Simulation summary

compound & symmetry & case & theory & remark & highest zone-center phonon [cm-1] \\
\hline
KLa2NbO6 & C2/m & +1.5% biaxial strain in the (010) plane & PET-OMat-S (machine-learned potential) & without LO-TO splitting & 752 \\